## single In atom on free-standing ML 1T-PtSe2 with a top-bottom Se vacancy pair at the shortest possible separation
RPBE on r²SCAN+rVV10 geometries results
remark: not checked against measurements; may not be converged; a trap on the path costs more to leave; leaving the opening costs more
barrier to cross the sheet from its landing position: 1.12 eV

## single Ga atom on S-deficient freestanding monolayer 1T-PtS2, one S atom removed from the top surface
r²SCAN+rVV10 results
remark: not checked against measurements; a trap on the path costs more to leave; from below, a trap on the path costs more to leave
ΔE‡ for downward passage through the sheet, relative to the landing site on the upper face: 1.31 eV
Ea for penetration of the sheet from below, from the landing site: 0.98 eV

## Cu single atom + V_S(top) in free-standing 1H-WS2 monolayer
HSE06+rVV10 on r²SCAN+rVV10 geometries results
remark: not checked against measurements
ΔE‡ for downward passage through the sheet, relative to the landing site on the upper face: 5.76 eV
Ea for penetration of the sheet from below, from the landing site: 4.49 eV

## one Zn atom on free-standing monolayer 1H-MoS2 with a 21.8° tilt boundary of pentagons and heptagons, with S-S bonds
RPBE on r²SCAN+rVV10 geometries results
remark: not checked against measurements; the saddle is unconfirmed; a trap on the path costs more to leave
barrier to cross the sheet from its landing position: 0.65 eV

## single Bi atom on free-standing graphene with a six-atom vacancy (one ring removed) whose 6 edge atoms are each terminated by one F
r²SCAN+rVV10 results
remark: not checked against measurements; a trap on the path costs more to leave; the highest hop lies on one face, not in the crossing
barrier to cross the sheet from its landing position: 1.33 eV

## one In atom on a perfect, vacancy-free 1H-MoSe2 ML sheet (freestanding)
RPBE on r²SCAN+rVV10 geometries results
remark: not checked against measurements
barrier to cross the sheet from its landing position: 5.24 eV

## single Cs adatom on a free-standing h-BN monolayer containing a single N vacancy
RPBE on r²SCAN+rVV10 geometries results
remark: not checked against measurements; assumes that the spin changes freely
ΔE‡ for downward passage through the sheet, relative to the landing site on the upper face: 10.11 eV
Ea for penetration of the sheet from below, from the landing site: 10.11 eV

## single Ir atom on freestanding GaS monolayer with one S vacancy in the top S layer
rev-vdW-DF2 on r²SCAN+rVV10 geometries results
remark: not checked against measurements; a trap on the path costs more to leave; from below, a trap on the path costs more to leave; the highest hop lies on one face, not in the crossing
ΔE‡ for downward passage through the sheet, relative to the landing site on the upper face: 3.63 eV
Ea for penetration of the sheet from below, from the landing site: 0.13 eV